{"formula": "tetragonal ZrFe4Si2", "sg": "P42/mnm", "xc": "DFT-PBEsol", "net magnetization [μB per atom]": 0.43}